Calculated properties

Calculations on the NH$_{2}$ adlayer on the Si-terminated (10$\bar{1}$1) surface of hexagonal MoSi$_{2}$ (1.07 nm² cell) with r²SCAN+rVV10//rev-vdW-DF2 (remark: not checked against measurements; the surface itself rearranges; may be far too high, as forms that rebuild the surface were set aside) yield an E$_{f}$ per adsorbate at 16.9 nm⁻² (average, referenced to NH$_{3}$(g) and H$_{2}$(g)) of -0.20 eV.